DFT results

Crystal, Space group, Case, Theory, Remark, Result
RbTlP2Se6, #44, -, r2SCAN+rVV10, -, static dielectric constant κ 15
cubic Laves phase NaAu2, -, element: Au, "PBEsol, harmonic", -, single-axis r.m.s. vibration amplitude of gold at 298 K calculated with the PBEsol functional 0.096 angstrom
YbTe2, #129, -, r2SCAN+rVV10, the magnetic order is undecided, magnetic moment per atom 0.0 μB per atom
Li7BaZn, #123, -, r2SCAN meta-GGA, -, heat of formation 0.0 eV/atom